We ran N12 on orthorhombic Ni₅PdFe₂ (Pbam, #55) (ε_biax = +0.5% in the (001) plane) and found that its DOS near E_F (about ±0.4 eV) is 0.987 states/eV per atom, its spin polarisation in the vicinity of the Fermi level is -67.63 % and its maximum site-projected spin moment is 2.819 μB.
When HfZrVTe6 (Cm) (spins alternating (001) planes) is calculated with rVV10, the DOS near E_F (about ±0.4 eV) is 0.534 states/eV per atom and the maximum site-projected spin moment is 1.648 μB.
We ran vdW-DF-cx on In3B5N6As2 (Pmm2) and found that its DOS near E_F (about ±0.4 eV) is 0.331 states/eV per atom.
We ran DFT-PBEsol on monoclinic Al₆NiTi (C2, #5) and found that its DOS near E_F (about ±0.4 eV) is 0.416 states/eV per atom and its total energy with respect to the C2/m configuration with 50% unlike-atom pairs is -24.44 meV atom⁻¹.
When orthorhombic Ti₅Ru₆W (Cmmm, #65) is calculated with r2SCAN+D3(BJ), the DOS near E_F (about ±0.4 eV) is 0.644 states/eV per atom.
We ran PBEsol+D3 on silicon-II and found that its DOS near E_F (about ±0.4 eV) is 0.353 states/eV per atom and its energy relative to the P6/mmm phase is -2.45 meV atom⁻¹.
We ran DFT (r2SCAN) on rhombohedral Ga₃OsMg₂ (R3̄m, #166) and found that its DOS near E_F (about ±0.4 eV) is 0.367 states/eV per atom.
We ran HSE06+D3(BJ) on triclinic C₁₂H₁₆Cl₂AuN₄O₂ (P1̄, #2) (at 8 GPa) (remark: doubtful: the average over energy may be far from the value at the Fermi level itself, and can even change the other way) and found that its DOS near E_F (about ±0.4 eV) is 0.058 states/eV per atom.
When orthorhombic Al₄Co₄TaTi₃ (Pmm2, #25) ((001) in-plane biaxial strain of +1%, no out-of-plane cell relaxation) is calculated with OFR2, the DOS near E_F (about ±0.4 eV) is 1.014 states/eV per atom.
We ran DFT (r2SCAN) on tetragonal AlPt₁₂Fe₃ (P4/mmm, #123) (ε_biax = +1.5% in the (001) plane) and found that its DOS near E_F (about ±0.4 eV) is 0.668 states/eV per atom, its spin polarisation in the vicinity of the Fermi level is -2.82 % and its maximum site-projected spin moment is 3.560 μB.
We ran DFT (r2SCAN) on tetragonal Ag₄Y₃LaO₄ (I4mm, #107) and found that its DOS near E_F (about ±0.4 eV) is 0.203 states/eV per atom.
When PdNi4Cu4In3 (P3m1) (at 9 GPa) is calculated with hybrid DFT (HSE06), the DOS near E_F (about ±0.4 eV) is 0.325 states/eV per atom.